Calculated properties

At the optB88-vdW level, a neutral In-on-Te antisite (site 1 of 3) in In8Te3Se2S3 (space group Cm) (48-atom cell, from the pure elements) (remark: doubtful: it includes the strain energy of another functional's geometry) shows a formation energy of 0.5 eV. According to DFT (PBEsol), WMn<sub>2</sub>Ga (space group Fm-3m, no. 225) has a lattice constant a of 5.853 Å. According to DFT (PBEsol), LaAu<sub>2</sub>ZnAl<sub>2</sub> (11-20) (space group P-3m1, no. 164) (6.6 Å film) has a surface energy of 1.2 J/m2. At the rMS-RPBEl level, the (11-20) facet of palladium(II) selenide (PdSe) (space group R3m, no. 160) (10.6 Å film) (remark: doubtful: it includes the strain energy of another functional's geometry) shows a surface energy of 0.3 J/m2. At the HSE06+D3 level, a nanosheet of scandium(III) sulfide (Sc<sub>2</sub>S<sub>3</sub>) (space group P-3m1, no. 164) (2 layers) shows a cleavage energy of 0.2 J/m2. At the OFR2 level, Ta2Ir5RuSi4 (space group I4/mmm) shows a formation energy of -0.6 eV/atom. At the DFT (r2SCAN) level, CaLaBi<sub>6</sub> (space group P4/mmm, no. 123) shows a lattice constant a of 4.999 Å and a lattice constant c of 9.960 Å. At the DFT (PBEsol) level, KScSe2 (space group R3m) shows a formation energy of -1.6 eV/atom.